According to DD-r2SCAN + one-dimensional multiphonon theory with HSE06 coupling, a N self-interstitial (N$_{i}$) in 2H-aluminum nitride (net spin 2 μB at charge +1 and 1 μB at charge 0) (remark: such values missed their lab check badly, and real capture can be far faster) has a direct nonradiative multiphonon hole capture cross section at T = 300 K, initial charge state 0 of 4e-20 cm².